We ran HSE06 on substitutional titanium on the zirconium site (Ti(Zr)) in monoclinic ZrO2 (charge +2, spin 1, about C1 symmetry, nucleus: O with 3 Zr at 2.04 to 2.16 Å, 2.78 Å from the atom with the most spin) (remark: a lower, rearranged state exists) and found that its p-orbital spin population in the atom's PAW sphere is 0.026 electrons.